DFT results

At the rev-vdW-DF2 level, the band of the bend of SiH bonded to Ge and two Si (mixed with the motion of the slab's own bonds; the lower in wavenumber of 2 such; one mode per cell) at the reacting site after the step SiH2* → SiH* + H* (bridging neighbouring atoms of two dimers in one row (Si and Ge)) on otherwise clean Si(001)-2×1 (2.4 nm² cell) (remark: not checked against measurements; the product may have lower forms) shows an infrared intensity (per cell, field normal to the surface) of 0.0 km/mol. At the DFT-PBEsol level, the band of the rock of CH3 bonded to C (mixed with the C-C stretch of CH2 bonded to C and Si; wag of CH2 bonded to C and Si; the higher in wavenumber of 2 such; one mode per cell) at the reacting site after the step O-H* + Si(nPr)Cl3 → O-Si(nPr)Cl2* + HCl on amorphous SiO₂ with a surface OH density of 4.1 nm⁻² (1.5 nm² cell) (remark: not checked against measurements; one small patch, and a learned potential made the glass; the product may have lower forms) shows an infrared intensity (per cell, field normal to the surface) of 2.8 km/mol.